First-principles data

IrSi in Pnma, La$_{Ir}$; RPBE on r²SCAN geometries (remark: not checked against measurements); solution energy (against bulk La and bulk Ir): 2.61 eV